DFT results

| compound | system | functional | remark | E_LUMO of the reacted slab (E_vac = 0, any gas product removed) [eV] |
|---|---|---|---|---|
| (111)-oriented silicon in which every top surface atom carries one H atom | etch step (*Si)GeH2F + H2O(g) → *SiH + GeH2F(OH)(g) (H2O breaking the last Ge-Si back bond), in-plane cell area of 1.15 nm² | r2SCAN+rVV10 | its k-points omit Γ, so the gap may be too wide | -3.62 |
| Ge(100)-2×1 with the dangling bond of every dimer atom saturated by one H | etch step (*Ge)2(*GeH)GeH + H2O(g) + H2O(g) → (*Ge)2(*GeH)Ge(OH) + H2(g) + H2O(g) (H2O replacing H, with a second H2O as the proton's relay), in-plane cell area of 1.28 nm² | r2SCAN+rVV10 | its k-points omit Γ, so the gap may be too wide | -3.55 |